First-principles data

| Crystal | Space group | Theory | Mean atomic volume [Å³ per atom] |
|---|---|---|---|
| Ag2HgGeSe2Te2 | Fmm2 | r²SCAN+rVV10 | 28.9 |